| Crystal | Space group | Theory | Elastic shear modulus [GPa] | Modulus of elasticity [GPa] |
|---|---|---|---|---|
| Bi2O13P4 | C2/c, monoclinic | DFT (r2SCAN) | 36 | 87 |
| Ca2N3V | C2/c, monoclinic | DFT (r2SCAN) | 55 | 141 |